crystal; case; method; remark; defect transition level (+3/+1) above EV of In0.5Ga0.5As [eV]; defect transition level (+2/+1) above EV of In0.5Ga0.5As [eV]
As on Ga's site with added H near the interface of Al2O3 on cation-terminated In0.5Ga0.5As(001); 0.6 Å into the In0.5Ga0.5As from interface 1, its upper cation-terminated (001) face against Al2O3; TASK; "one site in one model; one charge is only metastable; the passivant doesn't stay bonded at the defect; includes a wider rearrangement of the stack; the same calculation in HSE06 missed its lab check"; -0.36; -0.79